Computed values

r²SCAN run on Th2ZnGa3 in Fmmm, wavelength: 633, thickness: 10 finished: least plasma energy over polarisations = 2.94 eV, ratio of the second-greatest to the greatest of the three principal plasma energies = 0.99, reflectance at 633 nm = 55 %, plasmonic quality −ε1/ε2 at 633 nm = 0.00, lightness L* = 78, redness a* = 3
r²SCAN run on MgZr5N6 in No. 12, wavelength: 633, thickness: 10 finished: least plasma energy over polarisations = 4.72 eV, ratio of the second-greatest to the greatest of the three principal plasma energies = 0.88, width of the clear window above the lowest plasmon = 0.04 eV, reflectance at 633 nm = 82 %, plasmonic quality −ε1/ε2 at 633 nm = 2.65, lightness L* = 88